Task: estimate the r²SCAN on r²SCAN+rVV10 geometries result for an F atom (bonded to Al; one of 3 alike) of intact adsorbed AlF3 on (0001)-oriented α-Al2O3 with its surface hydroxylated to 15.3 bridging OH per nm² (adsorbed at a surface density of 0.73 × 10¹⁴ per cm²).
Answer: Bader charge of F (ground state) -0.86 e, Bader charge of F (with the core hole, counting its charge) 0.01 e, adsorbate's gain of Bader electrons with the core hole (which overstates the charge transfer) 0.09 and range of the initial-state F 1s shifts over the like atoms (highest less lowest) 0.45 eV

Task: estimate the HSE06 result for an added F atom (bonded to 1 Si at 1.66 Å; 0.9 Å into the Si from the interface) at a regular Si-Si bond with added F (charge +1; 1.2 Å into the Si from the interface) in a stack of model of the nitrided Si(001)–SiO2 interface (remark: one small model of the interface).
Answer: intrinsic-atomic-orbital (IAO) charge of F (ground state) -0.52 e

Q: What does PBEsol on rescaled r²SCAN geometries give for a free-standing 0.62 nm thick (010) film of TiSi2 (Fddd) (with a the shortest axis and c the longest, 9 atomic layers, both faces Si-terminated and cut 0.72 Å above the next Ti layer, with 4.9 Cl atoms/nm² adsorbed in an ordered layer on the top face) (remark: not checked against measurements)?
A: The adsorption energy per Cl atom (against ½ Cl2, negative if bound, without zero-point energy) is -2.43 eV.

Task: estimate the HSE06 at r²SCAN's lattice result for N(Si)-O(i) in diamond cubic elemental silicon (charge state 0, C1 symmetry).
Answer: mean distance from O to 2 Si neighbours (for the defect's O, 64-site cell, one k-point) 1.626 Å and mean distance from N to 3 Si neighbours (for the defect's N, 64-site cell, one k-point) 1.820 Å

Q: What does r2SCAN give for an O atom (bonded to 3 Ga; 3.97 Å from the defect) at an O vacancy (charge 0; the missing O was bonded to 1 Ga and 2 Zn; nearest metals Zn at 1.7 Å, Ga at 1.9 Å, Zn at 2.5 Å, Zn at 3.3 Å and Ga at 3.8 Å) in low-density non-crystalline InGaZnO4 (mass density 5.53 g/cm³) (remark: such values missed their lab check; a learned potential made the glass; it may ionize in a larger cell)?
A: The quadrupole coupling C_Q of ¹⁷O is 4.51 MHz and the field-gradient asymmetry η is 0.65.

Task: estimate the r²SCAN on HSE06 geometries result for P(Si)-V(N) in beta-trisilicon tetranitride (charge -3, spin 1/2, on the N site with 3 Si at a mean 1.74 Å, about Cs symmetry, nucleus: Si with 4 N at 1.62 to 1.77 Å, 3.41 Å from the atom with the most spin) (remark: its atoms moved far from the named sites).
Answer: net spin on the atom (in its Voronoi cell) -0.001 electrons

Q: What does B2GP-PLYP-D3(BJ)//ωB97X-D3(BJ) give for the dissociative attachment process e + SiHBrI2 → Br + SiHI2⁻ in the gas phase (remark: not checked against measurements)?
A: The thermochemical threshold energy at 0 K is 1.01 eV.

Q: What does RPBE//rev-vdW-DF2 give for CHNH2(ads) → NH2(ads) + CH(ads) on NiSi2(111) with Si termination?
A: The activation barrier from the adsorbed reactant is 1.23 eV.

Task: estimate the r²SCAN + spin-orbit coupling + Boltzmann transport result for dipalladium silicide (Pd2Si) (P-62m, hexagonal) (remark: the same calculation in r2SCAN missed its lab check; the phonons aren't converged).
Answer: phonon-limited resistivity at 295 K (along a) 25.3 μΩ cm, phonon-limited resistivity at 295 K (along c) 18.6 μΩ cm and phonon-limited resistivity at 295 K (averaged over directions) 22.6 μΩ cm

Task: estimate the optB88-vdW//rev-vdW-DF2 result for Mo((CH3)3CN)2(N(CH3)2)2 adsorbed on Mo(110) precovered with 14.3 Zn per nm² (in-plane cell area 1.75 nm²) (remark: the same calculation in rev-vdW-DF2 missed its lab check on clean surfaces).
Answer: adsorption energy (negative if bound) -1.43 eV

Task: estimate the LDA result for Li/Ga co-substituted wurtzite ZnO with cation-site fractions of 8.33% Li and 8.33% Ga (0 GPa, Zn40Li4Ga4O48 quasirandom supercell, single configuration, one polar domain) (remark: the same calculation in r2SCAN+rVV10 missed its lab check).
Answer: piezoelectric constant d33 12.8 pm/V, piezoelectric constant d31 -6.2 pm/V, piezoelectric constant d15 -13.5 pm/V and piezoelectric constant d33,f of a clamped film (along c) 6.34 pm/V

Task: estimate the r²SCAN+rVV10 result for the reaction OH(surface) + 1/2 F2(g) → F(surface) + 1/2 O2(g) + 1/2 H2(g) on amorphous HfO2 with 3.3 F per nm² put in place of OH, relative to a starting surface with 6.7 OH per nm² (surface area of 1.20 nm² per cell) (remark: not checked against measurements; a rebuilt layer, which a real surface needn't reach; one patch of a glass that a learned potential made).
Answer: mean reaction energy (from zero up to this coverage) -0.87 eV

Q: What does r²SCAN on r²SCAN+rVV10 geometries give for a Zr atom (in C11H24N3Zr, which has no bond to the surface; bonded to 3 N and 5 C) of reacted ZrCp(NMe2)3 (turned into C11H24N3Zr (with H from the slab, with no bond to the surface)) on Ru(0001), with a full layer of H in fcc hollows (coverage 0.99 per nm²) (remark: other products may be lower)?
A: The Bader charge of Zr (ground state) is 2.24 e.

Task: estimate the DD-RSH-CAM result for a C(S) center in wurtzite cadmium monosulfide (P63mc, hexagonal) (remark: a further charge may be stable).
Answer: highest stable charge 3 e

Task: estimate the B3LYP-D4/C-PCM result for the first transition state in the aqueous cleavage of the Ge-Ge bond of GeH(GeH3)(OH)-GeH3 (a cluster model of germanium) by HF2⁻ (3 further explicit waters, etchant at 1 mol/L, direct path with no adduct; at this point: Ge-F forms and Ge-Ge breaks).
Answer: Ge-Ge distance (bond to the leaving group) 3.165 Å, magnitude of the imaginary frequency 50 cm-1, Ge-F distance (forming bond) 1.864 Å and angle between the forming bond and the bond to the leaving group 166 degrees

Task: estimate the binary-encounter-Bethe (BEB) theory on Hartree-Fock orbitals with an ωB97M-V threshold result for gaseous SbEt3 (name: triethylantimony) (remark: not checked against measurements).
Answer: electron-impact ionization rate coefficient (Maxwellian electrons, kT = 2 eV) 9e-16 m³/s, electron-impact ionization rate coefficient (Maxwellian electrons, kT = 3 eV) 5.8e-15 m³/s, electron-impact ionization rate coefficient (Maxwellian electrons, kT = 5 eV) 3.3e-14 m³/s and electron-impact ionization rate coefficient (Maxwellian electrons, kT = 10 eV) 1.6e-13 m³/s

Task: estimate the r²SCAN on r²SCAN+rVV10 geometries result for a C atom (in C6H17HfN2O; bonded to 3 H and N; 3.1 Å above the adsorbate-free surface's top heavy atom) of the adsorbed product of the step O-Hf(NEtMe)3* + H2O → O-Hf(NEtMe)2(OH)* + HNEtMe (earlier: Hf(NEtMe)4 binds at O-H and loses NEtMe as HNEtMe) on α-cristobalite SiO2(101) with 4.9 single silanols per nm² (coverage 0.61 per nm²) (remark: the product may have lower forms).
Answer: Bader charge of C (ground state) 0.35 e, Bader charge of C (with the core hole, counting its charge) -0.77 e and adsorbate's gain of Bader electrons with the core hole (which overstates the charge transfer) 0.08

Q: What does ωB97M-V//ωB97X-D3(BJ) give for gaseous OsS2 (name: osmium disulfide) (remark: spin-contaminated)?
A: The S 3p share of the orbital emptied by vertical ionization is 46 %, the Os 5d share of the orbital emptied by vertical ionization is 39 %, the Os 6s share of the orbital emptied by vertical ionization is 12 % and the root-mean-square radius of the orbital emptied by vertical ionization is 1.9 Å.

Q: What does RPBE + Boltzmann transport give for CaRh2Ge2 (I4/mmm, tetragonal) (remark: the same calculation in r2SCAN missed its lab check)?
A: The phonon-limited resistivity at 373 K (along a) is 24.0 μΩ cm, the phonon-limited resistivity at 373 K (along c) is 13.2 μΩ cm and the phonon-limited resistivity at 373 K (averaged over directions) is 18.9 μΩ cm.

Q: What does optB88-vdW//r²SCAN+rVV10 give for the reaction benzaldehyde → C7H5O* + H* (by C-H scission) on pristine W(110) (A = 1.13 nm² per cell) (remark: r2SCAN+rVV10 missed its lab check on barriers; a lower path may exist)?
A: The activation barrier (from the adsorbed state) is 0.66 eV and the transition-state energy (relative to the separated reactants) is -3.21 eV.

Q: What does a collision-limit estimate on ωB97M-V//PBE0-D3(BJ) give for the gas-phase reaction Sc(SiMe3)Cl2 → ScCl2 + SiMe3 (remark: not checked against measurements)?
A: The log10 of an upper bound on the high-pressure rate constant in s⁻¹ (200 °C) is -5.6, the log10 of an upper bound on the high-pressure rate constant in s⁻¹ (300 °C) is -1.4 and the log10 of an upper bound on the high-pressure rate constant in s⁻¹ (400 °C) is 1.5.

Q: What does scalar-relativistic MP2 give for the isolated neutral Kr–Os diatomic system (most stable electronic state found, E = 0 for the dissociated atoms) (remark: not checked against measurements)?
A: The interaction energy (0.5 Å apart) is 3216.5 eV, the interaction energy (0.6 Å apart) is 1686.0 eV, the interaction energy (0.7 Å apart) is 957.0 eV, the interaction energy (0.8 Å apart) is 576.8 eV, the interaction energy (0.9 Å apart) is 358.5 eV and the interaction energy (1 Å apart) is 226.1 eV.

Task: estimate the r2SCAN result for O vacancy with added H near the amorphous HfO2/amorphous InGa3Zn2O8 interface (0.7 Å into the a-InGa3Zn2O8 from interface 1) (remark: one site in one model; a nearby site is lower; a lower state of another sort isn't counted; a lower structure may be missing; the passivant doesn't stay bonded at the defect; its depth differs with its charge; not checked against measurements).
Answer: binding energy (positive if bound) relative to interstitial H 4.9 Å into the amorphous InGa3Zn2O8 (Fermi level at the VBM of amorphous InGa3Zn2O8) 0.13 eV, binding energy (positive if bound) relative to interstitial H 4.9 Å into the amorphous InGa3Zn2O8 (Fermi level at mid-gap of amorphous InGa3Zn2O8) 0.13 eV and binding energy (positive if bound) relative to interstitial H 4.9 Å into the amorphous InGa3Zn2O8 (Fermi level at the CBM of amorphous InGa3Zn2O8) 0.13 eV

Task: estimate the PBEsol on r²SCAN+rVV10 geometries result for a substrate-free Hf0.5Zr0.5O2 film 6 cation layers thick, cut parallel to the (-111) plane of the monoclinic P21/c crystal (Hf and Zr in alternate planes, bare, doped with 1 Si for Hf per 44 Å² cell, dopants in the second cation layer) (remark: the same calculation in r2SCAN+rVV10 missed its lab check).
Answer: segregation energy from the film's middle (negative if favorable) -0.014 eV per Si

Task: estimate the ωB97M-V/SMD//B3LYP-D4 result for the aqueous cleavage of the Hf-O bond of Hf(OH)2F-OHf(OH)3 (a cluster model of HfO2) by H2O2 (keeping its O-O bond) (3 further explicit waters, etchant at 1 mol/L, a path on which the metal first binds the new group) (remark: this method missed its lab check; the metal has fewer neighbors than in many solids, so may react far more easily than its film; the metal may hold too few waters; ωB97M-V's barriers on metals are below measured ones; forms with a further bridge, which can be much lower, were left out).
Answer: gas-phase electronic part of the Gibbs energy barrier at 25 °C 54.5 kJ/mol, continuum solvation part of the Gibbs energy barrier at 25 °C 9.9 kJ/mol, zero-point part of the Gibbs energy barrier at 25 °C -4.7 kJ/mol, thermal enthalpy part of the Gibbs energy barrier at 25 °C 0.4 kJ/mol and entropic (-TΔS) part of the Gibbs energy barrier at 25 °C -2.4 kJ/mol

Task: estimate the HSE06 result for a Ge(N) center in 2H-aluminium nitride (charge +2, spin 3/2, about C3v symmetry, nucleus: N with 4 Al at 1.84 to 1.90 Å, 3.37 Å from the atom with the most spin, mean of 3 alike).
Answer: principal ¹⁴N hyperfine value (smallest in size) 1.52 MHz, principal ¹⁴N hyperfine value (middle in size) 1.53 MHz, principal ¹⁴N hyperfine value (largest in size) 4.25 MHz and core-polarization part of the isotropic ¹⁴N hyperfine coupling -0.79 MHz

Task: estimate the r2SCAN result for ML SnTe (structure type: SnS) (unpolarized state clamped to the polar lattice, -1% equibiaxial strain) (remark: not checked against measurements).
Answer: energy relative to the polar form 22.53 meV per 4-atom cell

Q: What does r²SCAN + Landauer transport give for the fcc Ir(111)/N-terminated rocksalt TiN(111)/fcc Ir(111) heterostructure with a TiN thickness of 3 atomic planes (stack listed bottom to top, 16:13:16 surface unit cells, maximum strain 0.5%, twist between close-packed rows of successive crystals 14° then 14°, leads aligned) (remark: this method missed its lab check on sharp joins of pure metals; an idealized interface)?
A: The specific resistance is 2.79 fΩ m², the mean electron reflection probability is 84.0 % and the Landauer conductance per area is 0.3010 ×10¹⁵ S/m².

Task: estimate the rev-vdW-DF2 result for bond scission in HCO* yielding CH* + O* on hexagonal MoSi2(10-11) terminated by Si atoms.
Answer: C-O distance in the transition state (breaking bond) 2.06 Å, magnitude of the transition state's imaginary frequency (rigid slab) 234 cm-1, net Bader charge on the adsorbate in the transition state -2.34 e and zero-point correction to the forward barrier -0.05 eV

Q: What does r2SCAN give for H at an interstitial site in amorphous In-Ga-Zn oxide (In:Ga:Zn = 2:1:1 at. ratio) (number of atoms: 171, sample index: 6, Fermi level: CBM, reference: ½H2) (remark: a learned potential made the glass; the activation energy is too high, to judge by measurements)?
A: The lowest formation energy plus long-range migration barrier (charge +1) is -0.03 eV.

Task: estimate the rev-vdW-DF2 result for Sc(C2H4)Cp2 adsorbed on Al/Sc-terminated Al3Sc(111).
Answer: net Bader charge on the adsorbate -0.60 e, work function change on adsorption (one adsorbate per 2.03 nm²) -0.52 eV and highest harmonic wavenumber of the adsorbate 3152 cm-1

Task: estimate the transition-state theory on optB88-vdW//r²SCAN+rVV10 result for the reaction AlMe2(OiPr) → C5H12AlO* + H* (by C-H scission; AlMe2(OiPr) = isopropoxodimethylaluminium) at a full inhibitor layer of acetic acid (bound by AcOH → C2H3O2* + ½ H2; 6.7 per nm²), less one molecule per cell, on pristine Cu(111) (1.48 nm² slab cell, gas phase at 10 Pa) (remark: not checked against measurements; the inhibitors move aside, over an unknown barrier; with estimated vibrations).
Answer: log10 of the rate constant of the reaction from the adsorbed state in s⁻¹ (250 °C) -1.8